DFT results

| Formula | Space group | Case | Functional | Remark | Result |
|---|---|---|---|---|---|
| amorphous Al<sub>2</sub>O<sub>3</sub> bearing 7.2 fluorine atoms per square nanometer | - | surface Al atom (bonded to 4 O and F, and to Cl of the adsorbate; 1.7 Å below the adsorbate-free surface's top heavy atom) beside intact adsorbed ZrCl4, coverage 0.90 per nm² | r2SCAN ΔSCF on r2SCAN+rVV10 geometries | its lab check passed, but had no case like this; one small patch, and a learned potential made the glass; the surface is metastable, as it has a lower form; its calibration, in a metal, may not carry over; a bond of the surface opens | Al 2p3/2 XPS peak position on a binding-energy scale zeroed at the adsorbate-free surface's vacuum level and calibrated with one measured line 81.65 eV |
| second transition state in the aqueous cleavage of the Si-Si bond of Si(OH)2F-SiH3 (a cluster model of silicon) by F⁻ | - | 3 further explicit waters, etchant at 1 mol/L, associative path; at this point: Si-Si breaks | ωB97M-V/SMD//B3LYP-D4 | - | Si–Si(leaving group) Wiberg bond index 0.21; intrinsic atomic orbital partial charge on the central silicon atom 1.97 e; IAO atomic charge on the departing Si atom -0.26 e |
| alpha-quartz silicon(IV) oxide | - | substitutional phosphorus impurity at the silicon site next to a substitutional nitrogen impurity at the oxygen site (PSi–NO), charge -1, spin 1/2, about C1 symmetry, nucleus: Si with 4 O at 1.61 to 1.62 Å, 3.03 Å from the atom with the most spin | HSE06 | this charge is never the stable one; the isotropic part lacks core polarization | ²⁹Si principal hyperfine coupling constant (smallest in magnitude) -25.0 MHz; intermediate-magnitude principal value of the ²⁹Si hyperfine tensor -25.1 MHz; ²⁹Si HF tensor principal value A<sub>ii</sub> (largest in magnitude) -28.7 MHz |
| aqueous [Ru(HO2)2(OH)2(H2O)2] | - | octahedral, triplet, ligand bound by 2 O, protonated at O ×2; ligand, in any protonation state: peroxide | B3LYP-D4/C-PCM with no outer waters | - | highest normal-mode frequency (harmonic) 3780 1/cm |
| Rh | Fm-3m | A step (close-packed, with a square microfacet) on the (111) surface, unreconstructed, one layer high, from the vicinal (335) surface with terraces 8.5 Å wide | LDA on rescaled PBEsol geometries | such dipoles came out smaller than the few measured ones | dipole moment per step-edge period μ<sub>step</sub> (positive for a work function decrease) 0.142 D |
| H-terminated Si(111) (one H per surface Si atom) | - | reaction Si-H* + AlMe3 → Si-AlMe2* + CH4 (ligand exchange on a hydrogen-ended surface), 1.15 nm² cell | r2SCAN+rVV10 | - | saddle-point distance R(H···C) of the bond formed in the reaction 1.59 Å; saddle-point distance R(Al···Si) of the bond formed in the reaction 2.77 Å; saddle-point distance R(Si···H) of the bond broken in the reaction 1.83 Å; saddle-point distance R(Al···C) of the bond broken in the reaction 2.10 Å; lower bound on the magnitude of the unstable-mode frequency at the transition state 1050 1/cm |
| non-crystalline In–Ga–Zn oxide with [In]:[Ga]:[Zn] = 1:1:2 | - | In atom (bonded to 5 O; 3.80 Å from the defect) at interstitial H (charge -1; as H on metal; nearest metals Zn at 1.7 Å, In at 2.0 Å, Zn at 2.5 Å, Ga at 3.1 Å and Zn at 3.1 Å) | r2SCAN | not checked against measurements; a learned potential made the glass; usually not the lowest form at this charge; without the cell's charged background, about 0.2 eV higher per unit of positive charge; with the core hole its sign may differ | initial-state indium 1s core-electron binding energy minus its mean value in the film without defects 0.30 eV; initial-state In 1s core-level binding energy shift relative to the same atom in the defect-free structure 0.04 eV |
| tetragonal Nb<sub>3</sub>Ru<sub>5</sub>B<sub>2</sub> | P4/mbm | r2SCAN structure | HSE06 + Boltzmann transport with a constant mean free path | the same calculation in r2SCAN missed its lab check; so anisotropic that a polycrystal's value can lie far from the mean | apparent Hall density at T = 295 K based on the magnitude of the average R<sub>H</sub> 0.162 ×10²² cm⁻³ |
| neutral aqueous hydrolysis of Si(OH)<sub>3</sub>–SnH<sub>3</sub> (a cluster mimicking SiGeSn) at the Si–Sn bond | - | 3 further explicit waters, in pure water, associative path | LC-ωPBE-D3(BJ)/SMD//B3LYP-D4 | this method missed its lab check; the change with temperature is unreliable | log10(k<sub>Eyring</sub>/s⁻¹) per bond at 80 °C in pure water -0.8; log10(k<sub>Eyring</sub>/s⁻¹) per bond at 160 °C in pure water 0.0 |
| gaseous W(C6H6)2 | - | - | PBE0-D3(BJ) | - | d_W-C (central atom-ligand bond) 2.266 Å; q<sub>IAO</sub> of the central W 0.37 e; Bader charge of the central W atom 1.09 e |
| amorphous InGaZnO4 (cooled at 3 K/ps) | - | Ga atom (bonded to 4 O at 1.84 to 1.86 Å), defect-free, quenched sample 1 | LAK on r2SCAN geometries | such values missed their lab check; a learned potential made the glass | nuclear quadrupole coupling constant C_Q of ⁷¹Ga 18.1 MHz |
| decomposition of a surface-bound C6 chain to 2 CCC adsorbates on the (211) surface of iridium | - | chain-C6: a chain of bare carbon atoms | optB88-vdW//rev-vdW-DF2 | not checked against measurements | reaction energy at infinite separation of the adsorbed species -0.38 eV |
| gas-phase negative ion formation via e⁻ + CF₃OCHF₂ → CHF₂OCF₂ + F⁻ | - | parent molecule: difluoromethyl trifluoromethyl ether | B2GP-PLYP-D3(BJ)//ωB97X-D3(BJ) | not checked against measurements | 0 K thermochemical threshold energy 1.96 eV |
| wurtzite-type CoO(0001) surface with a bridging OH coverage of 5.7 nm⁻² (model of the native oxide of Co) | - | reaction [C2H3O2]* + Hf(NMe2)4 → NMe2* + [C2H3O2]Hf(NMe2)3* (Hf(NMe2)4 = tetrakis(dimethylamido)hafnium) at a full inhibitor layer of acetic acid (bound by AcOH + OH* → C2H3O2* + H2O; 5.7 per nm²), less one molecule per cell,, 1.40 nm² cell | HSE06-D3(BJ)//r2SCAN+rVV10 | not checked against measurements; other bonds change too; the top may be a constrained point on the way into the layer | transition-state energy relative to the separated reactants 1.59 eV |
| single W adatom on 1 ML pseudomorphic Re/Ru(0001) | - | - | RPBE | not checked against measurements; the added element's arrangement is assumed | adatom migration barrier for hopping in the most favourable direction 0.505 eV |
| w-aluminium nitride | - | substitutional phosphorus impurity at the aluminum site (PAl), charge +1, spin 1/2, about Cs symmetry, nucleus: Al with 4 N at 1.86 to 1.93 Å, 3.15 Å from the atom with the most spin, mean of 2 alike | r2SCAN on HSE06 geometries | this charge is never the stable one; the isotropic part lacks core polarization | isotropic hyperfine parameter a for ²⁷Al 26.6 MHz; b(²⁷Al) = (A<sub>∥</sub> − A<sub>iso</sub>)/2 1.98 MHz |